DFT results

Crystal & Space group & Theory & Remark & Mixing enthalpy with respect to Pm-3m CoGa and Pm-3m CoHf [meV per atom] \\
\hline
Co2HfGa & P4/mmm & PBEsol & doubtful: the cell and its end members may not have kept one structure & -58.27 \\
Co4HfGa3 & Im-3m & RPA@PBEsol & doubtful: it includes the strain energy of another functional's geometry & -8.887 \\